According to r2SCAN+rVV10 shifted to the HSE06 gap, C16H18CuN4O12 [P-1] has a n∞ of 1.71, a high-frequency dielectric constant of 2.91, a refractive index n (λ = 589 nm) of 1.74, a zero-frequency electronic birefringence Δn(0) of 0.369, a 589 nm birefringence of 0.397 and a νd of 33. At the r2SCAN+rVV10 level, C6H6N4O4 [P-1] shows an electron effective mass at 10° from c* of 2.5 m0, a me* at 17° from the (100) plane normal of 11 m0 and an effective electron mass along a direction 15° from [010] of 16 m0. At the DFT (r2SCAN) level, Sr4Nb2O9 [No. 176] shows a compression modulus of 94 GPa. At the DFT (r2SCAN) level, ZrAu2Zn6 [No. 12] shows a real part of the relative permittivity at 633 nm of -3.6 and an ε2 at 633 nm of 30. At the DFT (r2SCAN) level, PtP2O6 [No. 53] shows a valence-band separation Ev1 − Ev2 of 0.00 eV. According to DFT (r2SCAN), Pb3(AsO4)2 (lead(II) arsenate) [No. 14] has a C46 of -1.0 GPa. At the r2SCAN+rVV10 level, C12H8Cl2CoN4S2 [No. 2] shows a density of states effective mass for electrons of 6.2 m0, an effective density of states for electrons at room temperature of 3.9e+20 cm^-3, an energy of the next same-spin conduction band above the lowest conduction band of 0.52 eV, an exchange splitting between the conduction band minima of the two spin channels of 0.83 eV, a hole effective mass of 3.7 m0 and a hole density-of-states effective mass of 5.4 m0. At the DFT (r2SCAN) level, YCu2AgP2 [P-3m1] shows a shear modulus of 43.6 GPa, a Young's modulus of 114 GPa, a Poisson's coefficient ν of 0.31, a ρ_calc of 6.50 g/cm3, a bulk modulus of elasticity of 94.5 GPa and a universal elastic anisotropy index of 2.1. According to DFT (r2SCAN), HfNb5C6 [No. 12] has a spectral width of the hyperbolic regime of 0.00 eV and an average imaginary part of the interband relative permittivity (800–2500 nm) of 19. At the DFT (r2SCAN) level, CaPt5B2 [Immm] shows a calculated band gap in the presence of spin-orbit coupling of 0.00 eV. At the DFT (r2SCAN) level, Ni4Sn3Sb [No. 25] shows a shear modulus of 59.0 GPa, a Young's modulus of 153 GPa, a Poisson's coefficient ν of 0.30, a ρ_calc of 8.71 g/cm3, a bulk modulus of elasticity of 127 GPa and a universal elastic anisotropy index of 0.57. At the DFT (r2SCAN) level, SrNi2Ge [No. 166] shows a V/N of 19 Å3/atom. According to r2SCAN+U, BaFe(AsO4)2 [No. 5] has a Vzz(As) of 6.79 ×10²¹ V/m², an EFG asymmetry parameter η at the As site of 0.41, an As quadrupolar coupling constant CQ (absolute value) of 51.1 MHz and a position of the highest-frequency peak in the arsenic NQR spectrum of 26.3 MHz. According to DFT (r2SCAN), RhIr5 [No. 123] has an ωp of 9.46 eV, an RMS Fermi velocity of 7.31 ×10⁵ m/s, a λ × ρ0 of 4.22 ×10⁻¹⁶ Ω m², a ħω_p,min of 8.83 eV, a maximum Drude plasma frequency of 9.76 eV and a ρλ along the most favorable axis of 3.96 ×10⁻¹⁶ Ω m². At the DFT (r2SCAN) level, LaRh5Ge2 [No. 71] shows a mean La Bader volume of 20.5 Å³, a mean Rh Bader volume of 17.4 Å³ and a mean Ge Bader volume of 13.3 Å³. At the DFT (r2SCAN) level, La6Zn5Ge [No. 65] shows a C44 of 32.8 GPa, a C55 of 33.5 GPa and a C66 of 18.3 GPa.